TaMoSe4 (Cm), 2D sheet, 1 layer / PET-OMat-S (machine-learned potential) (remark: doubtful: it includes the strain energy of another functional's geometry) / energy of formation: -0.7 eV per atom
SrZrTe6 (Amm2) / DFT-LDA (remark: doubtful: it includes the strain energy of another functional's geometry) / energy of formation: -0.7 eV per atom
γ-InSe (R3m), 2D sheet, 1 layer / PBE+D3 / energy of formation: -0.5 eV per atom
MgCdSnGeO6 (R3) / DFT (PBE) (remark: doubtful: it includes the strain energy of another functional's geometry) / energy of formation: -1.7 eV per atom
Y3ScGaInN6 (Cm) / DFT (PBE) (remark: doubtful: it includes the strain energy of another functional's geometry) / energy of formation: -1.1 eV per atom
HfZr2VSe8 (C2/m) / PBE+D3(BJ) / energy of formation: -1.1 eV per atom
La2LiAg3 (R-3m) / DFT (PBEsol) / energy of formation: -0.2 eV per atom
Pt4Bi3Sb5 (R3) / optB88-vdW (remark: doubtful: it includes the strain energy of another functional's geometry) / energy of formation: -0.3 eV per atom
MgZnSe2 (P6_3mc) / DFT (PBEsol) / energy of formation: -0.9 eV per atom
InGaSSe (P3m1), 2D sheet, 1 layer / PET-MAD-S 1.6+D3(BJ) (machine-learned potential) / energy of formation: -0.6 eV per atom
TiSiO4 (I4_1md) / DFT (PBEsol) / energy of formation: -2.9 eV per atom
Bi2Sb4Te9 (P-3m1) / DFT (r2SCAN) (remark: doubtful: it includes the strain energy of another functional's geometry) / energy of formation: -0.2 eV per atom